Simulation summary

Compound  Space group  Method  Result  experiment
NiO  Fm-3m  GGA-PBE  unit-cell edge length a 4.193 Å  a = 4.177 Å (298 K)
MnSO4  Cmcm  r²SCAN  formation energy from the elements -1.7 eV per atom  formation enthalpy = -254.6 kcal/mol (298 K, evaluated from literature data)